First-principles data

| Formula | Space group | Method | Remark | Result |
|---|---|---|---|---|
| Nb2Co3Ir3 | No. 187 | DFT-r2SCAN | - | density of states at the Fermi energy 0.49 per eV per atom |
| K3Cu3As2 | No. 166 | DFT-r2SCAN | - | n(As 4p) per atom summed over filled states 4.5; occupied As 4p band centre relative to the VBM -1.94 eV |
| Mo4Rh2Ir3 | C2/m | DFT-r2SCAN | - | NN Mo–Ir separation 2.68 Å; nearest-neighbour spacing d(Mo–Mo) 2.69 Å; NN Mo–Rh separation 2.69 Å; NN Rh–Ir separation 2.73 Å |
| La3Ag4Sn2 | No. 12 | DFT-r2SCAN | - | bandwidth of hyperbolic dispersion 0.00 eV; average interband dielectric loss factor ε″ over the 800–2500 nm band 29 |
| C12H16O2 | No. 14 | r²SCAN+rVV10 | - | ΔEf -0.20 eV/atom |
| FrCeCuTe3 | No. 63 | r²SCAN+rVV10 | - | EFG Vzz (Fr) 11.6 ×10²¹ V/m²; ηQ(Fr) 0.76; EFG Vzz (Cu) -0.32 ×10²¹ V/m²; ηQ(Cu) 0.33; absolute value of eQV_zz/h at the copper nucleus 1.71 MHz; highest pure quadrupole resonance frequency of copper 0.869 MHz |
| Cu3Mg2SbO6 | R-3c | DFT-r2SCAN | - | hole effective mass mh* in the (001) plane 3.1 mₑ; mh* along c 9.2 mₑ |
| antiperovskite Mn3RhN | - | DFT-r2SCAN | - | elastic constant C11 297 GPa; elastic constant C12 88.0 GPa; elastic constant C44 85.6 GPa |
| PaZrI6 | P-31m | r²SCAN+rVV10 | - | electron effective mass in the ab plane 3.0 mₑ; electron effective mass me* along the c direction 3.4 mₑ |
| Y8IrZn2 | No. 12 | DFT-r2SCAN | - | elastic constant C46 3.9 GPa |
| Ni2PdSi4 | No. 166 | DFT-r2SCAN | metallic, and in good metals electrons carry most of the heat | bulk modulus divided by modulus of rigidity 2.41; longitudinal wave velocity 6.70 km s⁻¹; shear wave velocity 3.46 km s⁻¹; mean sound velocity vm 3.88 km s⁻¹; Debye temperature θD 484 K; minimum phonon thermal conductivity 1.3 W/(m K) |
| Ti2V4Fe3C3 | C2/c | DFT-r2SCAN | - | Ti 3d projected DOS at the Fermi level (states/eV per Ti atom) 0.69; V 3d projected DOS at the Fermi level (states/eV per V atom) 0.69; Fe 3d projected DOS at the Fermi level (states/eV per Fe atom) 0.54; C 2p projected DOS at the Fermi level (states/eV per C atom) 0.071 |